With r2SCAN + spin-orbit coupling, we obtain for holes in MgZnSnSe4 in I-4 an absolute Seebeck coefficient S(T = 600 K) at doping level N = 1e+18 cm⁻³ of 651 μV K⁻¹, an absolute Seebeck coefficient S(T = 600 K) at doping level N = 1e+19 cm⁻³ of 454 μV K⁻¹, an absolute Seebeck coefficient S(T = 600 K) at doping level N = 1e+20 cm⁻³ of 268 μV K⁻¹ and an absolute Seebeck coefficient S(T = 600 K) at doping level N = 1e+21 cm⁻³ of 120 μV K⁻¹.

Calculations on holes in Ga7AlO12 in P-1 with r2SCAN + spin-orbit coupling yield an absolute Seebeck coefficient S(T = 600 K) at doping level N = 1e+18 cm⁻³ of 800 μV K⁻¹, an absolute Seebeck coefficient S(T = 600 K) at doping level N = 1e+19 cm⁻³ of 602 μV K⁻¹, an absolute Seebeck coefficient S(T = 600 K) at doping level N = 1e+20 cm⁻³ of 404 μV K⁻¹ and an absolute Seebeck coefficient S(T = 600 K) at doping level N = 1e+21 cm⁻³ of 209 μV K⁻¹.

With HSE06 + spin-orbit coupling, we obtain for electrons as charge carriers in monoclinic silicon diphosphate (SiP₂O₇) in P2₁/c, No. 14 an absolute Seebeck coefficient S(T = 600 K) at doping level N = 1e+18 cm⁻³ of -493 μV K⁻¹, an absolute Seebeck coefficient S(T = 600 K) at doping level N = 1e+19 cm⁻³ of -297 μV K⁻¹ and an absolute Seebeck coefficient S(T = 600 K) at doping level N = 1e+20 cm⁻³ of -124 μV K⁻¹.

With r2SCAN + spin-orbit coupling, we obtain for mobile holes (h⁺) in monoclinic Ca₃SiN₃F in C2/c, No. 15 an absolute Seebeck coefficient S(T = 600 K) at doping level N = 1e+18 cm⁻³ of 775 μV K⁻¹, an absolute Seebeck coefficient S(T = 600 K) at doping level N = 1e+19 cm⁻³ of 577 μV K⁻¹, an absolute Seebeck coefficient S(T = 600 K) at doping level N = 1e+20 cm⁻³ of 379 μV K⁻¹ and an absolute Seebeck coefficient S(T = 600 K) at doping level N = 1e+21 cm⁻³ of 188 μV K⁻¹.

With r2SCAN + spin-orbit coupling, we obtain for mobile holes (h⁺) in elpasolite Rb₂NaBiF₆ (remark: The holes are so heavy that they may hop rather than move in bands, which the calculation assumes) an absolute Seebeck coefficient S(T = 600 K) at doping level N = 1e+18 cm⁻³ of 832 μV K⁻¹, an absolute Seebeck coefficient S(T = 600 K) at doping level N = 1e+19 cm⁻³ of 634 μV K⁻¹, an absolute Seebeck coefficient S(T = 600 K) at doping level N = 1e+20 cm⁻³ of 435 μV K⁻¹ and an absolute Seebeck coefficient S(T = 600 K) at doping level N = 1e+21 cm⁻³ of 232 μV K⁻¹.

With HSE06 + spin-orbit coupling, we obtain for mobile holes (h⁺) in gittinsite (CaZrSi₂O₇) an absolute Seebeck coefficient S(T = 600 K) at doping level N = 1e+18 cm⁻³ of 792 μV K⁻¹, an absolute Seebeck coefficient S(T = 600 K) at doping level N = 1e+19 cm⁻³ of 594 μV K⁻¹, an absolute Seebeck coefficient S(T = 600 K) at doping level N = 1e+20 cm⁻³ of 396 μV K⁻¹ and an absolute Seebeck coefficient S(T = 600 K) at doping level N = 1e+21 cm⁻³ of 202 μV K⁻¹.

Calculations on mobile holes (h⁺) in orthorhombic Mg₂InPN₄ in Pmn2₁, No. 31 with r2SCAN + spin-orbit coupling yield an absolute Seebeck coefficient S(T = 600 K) at doping level N = 1e+18 cm⁻³ of 736 μV K⁻¹, an absolute Seebeck coefficient S(T = 600 K) at doping level N = 1e+19 cm⁻³ of 538 μV K⁻¹, an absolute Seebeck coefficient S(T = 600 K) at doping level N = 1e+20 cm⁻³ of 340 μV K⁻¹ and an absolute Seebeck coefficient S(T = 600 K) at doping level N = 1e+21 cm⁻³ of 147 μV K⁻¹.

With r2SCAN + spin-orbit coupling, we obtain for electrons as charge carriers in monoclinic CdCN₃H₆I₃ in Cc, No. 9 an absolute Seebeck coefficient S(T = 600 K) at doping level N = 1e+18 cm⁻³ of -487 μV K⁻¹, an absolute Seebeck coefficient S(T = 600 K) at doping level N = 1e+19 cm⁻³ of -292 μV K⁻¹, an absolute Seebeck coefficient S(T = 600 K) at doping level N = 1e+20 cm⁻³ of -131 μV K⁻¹ and an absolute Seebeck coefficient S(T = 600 K) at doping level N = 1e+21 cm⁻³ of -64 μV K⁻¹.

With HSE06 + spin-orbit coupling, we obtain for electrons as charge carriers in rhombohedral Au₃SbS₃ in R3c, No. 161 an absolute Seebeck coefficient S(T = 600 K) at doping level N = 1e+18 cm⁻³ of -620 μV K⁻¹, an absolute Seebeck coefficient S(T = 600 K) at doping level N = 1e+19 cm⁻³ of -423 μV K⁻¹, an absolute Seebeck coefficient S(T = 600 K) at doping level N = 1e+20 cm⁻³ of -230 μV K⁻¹ and an absolute Seebeck coefficient S(T = 600 K) at doping level N = 1e+21 cm⁻³ of -73 μV K⁻¹.

With r2SCAN + spin-orbit coupling, we obtain for mobile holes (h⁺) in monoclinic Mg(BF₄)F in C2/c, No. 15 (remark: The holes are so heavy that they may hop rather than move in bands, which the calculation assumes) an absolute Seebeck coefficient S(T = 600 K) at doping level N = 1e+18 cm⁻³ of 893 μV K⁻¹, an absolute Seebeck coefficient S(T = 600 K) at doping level N = 1e+19 cm⁻³ of 694 μV K⁻¹, an absolute Seebeck coefficient S(T = 600 K) at doping level N = 1e+20 cm⁻³ of 496 μV K⁻¹ and an absolute Seebeck coefficient S(T = 600 K) at doping level N = 1e+21 cm⁻³ of 297 μV K⁻¹.

With r2SCAN + spin-orbit coupling, we obtain for electrons as charge carriers in orthorhombic AgZrF₅ in Immm, No. 71 an absolute Seebeck coefficient S(T = 600 K) at doping level N = 1e+18 cm⁻³ of -567 μV K⁻¹, an absolute Seebeck coefficient S(T = 600 K) at doping level N = 1e+19 cm⁻³ of -372 μV K⁻¹, an absolute Seebeck coefficient S(T = 600 K) at doping level N = 1e+20 cm⁻³ of -201 μV K⁻¹ and an absolute Seebeck coefficient S(T = 600 K) at doping level N = 1e+21 cm⁻³ of -130 μV K⁻¹.

Calculations on holes in SiO2 in Ibam with r2SCAN + spin-orbit coupling yield an absolute Seebeck coefficient S(T = 600 K) at doping level N = 1e+18 cm⁻³ of 833 μV K⁻¹, an absolute Seebeck coefficient S(T = 600 K) at doping level N = 1e+19 cm⁻³ of 635 μV K⁻¹, an absolute Seebeck coefficient S(T = 600 K) at doping level N = 1e+20 cm⁻³ of 436 μV K⁻¹ and an absolute Seebeck coefficient S(T = 600 K) at doping level N = 1e+21 cm⁻³ of 238 μV K⁻¹.